First-principles data

ωB97M-V//r2SCAN+rVV10 gives tricarbonyl(2,3-dimethylbutadiene)ruthenium adsorbed on a full inhibitor layer of (dimethylamino)trimethylsilane (bound by SiMe3(NMe2) + H* → SiC3H9* + C2H7N; 0.7 per nm²) on methylated amorphous SiO<sub>2</sub> with 2.8 × 10¹⁴ Si-CH<sub>3</sub>/cm² and 1.4 × 10¹⁴ OH/cm² (SiOCH model) (1.45 nm² supercell) (remark: not checked against measurements; one patch of a glass that a learned potential made; the slab may have a lower form) an E<sub>ads</sub> of the molecule (negative = bound) of -0.68 eV.